Simulation summary

compound & space group & system & functional & remark & result \\
\hline
orthorhombic tin(II) tungstate (SnWO4) & Pnna & valence-band holes & HSE06 with spin–orbit coupling & - & highest power factor over relaxation time (300 K) 16 ×10¹⁰ W/(m K² s); highest power factor over relaxation time (600 K) 32 ×10¹⁰ W/(m K² s); highest power factor over relaxation time (900 K) 41 ×10¹⁰ W/(m K² s) \\
cubic CrGa4 & Im-3m & - & r²SCAN with spin–orbit coupling & The undoped crystal's own electrons and holes change the coefficient by 10 μV/K or more up to 10²¹ per cm³ at 300 K, up to 10²¹ at 600 K and up to 10²¹ at 900 K, and the second set's often at heavier doping and lower temperature too. Those values hang on the overlap, and on giving electrons and holes the same relaxation time. HSE06 gives these bands no gap & undoped conductivity over relaxation time (300 K) 44 ×10¹⁸ per Ω m s; undoped conductivity over relaxation time (600 K) 47 ×10¹⁸ per Ω m s; undoped conductivity over relaxation time (900 K) 53 ×10¹⁸ per Ω m s \\